First-principles data

HSE06 run on α-Al2O3 (R-3c, no. 167), Ga–Cu complex (Ga_Al–Cu_i), charge +3, spin 1, about C1 symmetry, nucleus: O with 4 Al at 1.91 to 2.13 Å and 1 Cu at 1.92 Å, 1.92 Å from the atom with the most spin finished: principal component of A(¹⁷O) with the smallest absolute value = -3.85 MHz, oxygen-17 hyperfine interaction tensor eigenvalue with the middle absolute value = -3.92 MHz, oxygen-17 hyperfine interaction tensor eigenvalue farthest from zero = -48.1 MHz, core-polarization contribution to the ¹⁷O isotropic hyperfine coupling constant = 11.6 MHz